1. AsGa₂P [R3m, rhombohedral], neutral Ga(P) (site 2 of 2), 32-atom supercell, elemental reference states: DFT-PBEsol defect formation enthalpy ΔH_f 2.12 eV
2. GeO₈Sn₃ [Cmmm, orthorhombic], neutral Hᵢ, 24-atom supercell, elemental reference states: DFT-PBE defect formation enthalpy ΔH_f 0.41 eV